With GGA-PBEsol, we obtain for Cs2AgRhCl6 (space group P-3m1) (-1% equibiaxial strain in (10-10)) a calculated band gap of 1.33 eV.
With AM05, we obtain for Na2CdSnBr6 (space group R3) a calculated band gap of 2.17 eV.